First-principles data

H abstraction step Ir(N,N′-dimethylacetamidinate)(CO)$_2$* → Ir(CH$_3$NC(CH$_3$)NCH$_2$)(CO)$_2$* + H* on iridium(111) at a CH$_3$ precoverage of 6.2 nm⁻², 1.61 nm² cell, Me-amd: N,N'-dimethylacetamidinate by optB88-vdW//rev-vdW-DF2 (remark: the same calculation in rev-vdW-DF2 missed its lab check on clean surfaces' barriers) → E$_a$ from the adsorbed reactant 1.00 eV, apparent activation energy relative to the gas-phase reactant -0.80 eV, ΔE$_{TS}$ relative to the clean surface (gas-phase reference for both) 2.04 eV
the reaction Ru(acac)3* → Ru(CH3C(O)CHC(CH2)O)(acac)2* + H* on Ru(10-15) precovered with 5.9 O per nm², 1.69 nm² cell, acac: acetylacetonate by rev-vdW-DF2 (remark: this method missed its lab check on clean surfaces' barriers; the layer rearranges into a higher form than its reference, and a lower one may exist; the search may have missed a lower arrangement of the layer) → E$_a$ from the adsorbed reactant 0.37 eV, apparent activation energy relative to the gas-phase reactant -2.79 eV, ΔE$_{TS}$ relative to the clean surface (gas-phase reference for both) 2.36 eV
reaction AlH(N(CH3)2)* → AlH* + N(CH3)2* on Al/Cu-terminated η2-CuAl(001) (axes b < c < a) by RPBE//rev-vdW-DF2 → E$_a$ from the adsorbed reactant 0.94 eV
surface reaction SiICH₂CHCH₂_ads → SiCH₂CHCH₂_ads + I_ads on NiSi(010) terminated by both Ni and Si atoms (axis convention b < a < c) by r2SCAN+rVV10//rev-vdW-DF2 (remark: the same calculation in rev-vdW-DF2 missed its lab check) → E$_a$ from the adsorbed reactant 0.16 eV